| Compound | Space group | System | Method | Remark | Isotropic ⁹¹Zr HFCC [MHz] |
|---|---|---|---|---|---|
| m-zirconium(IV) oxide | - | Tc_Zr, charge -1, spin 1, about C1 symmetry, nucleus: Zr with 7 O at 2.06 to 2.28 Å, 3.34 Å from the atom with the most spin | DD-PBE0 on HSE06 geometries | hardly checked against measurements for such a metal; the isotropic part is numerically unsure by about 3 MHz; the isotropic part lacks core polarization | -4.35 |
| ordered Hf0.5Zr0.5O2 | Pc | nearest-neighbor C_O–Si_Hf pair, polar orthorhombic phase, Hf and Zr in alternate (001) planes, charge -1, spin 1/2, on the O site with 2 Hf and 2 Zr at a mean 2.19 Å, about C1 symmetry, nucleus: Zr with 6 O at 2.04 to 2.28 Å and 1 C at 2.33 Å, 2.33 Å from the atom with the most spin | r²SCAN on HSE06 geometries | this charge is never the stable one; the isotropic part is numerically unsure by about 3 MHz; the isotropic part lacks core polarization; in a test radical the isotropic part was over 25% off the all-electron value | -26.7 |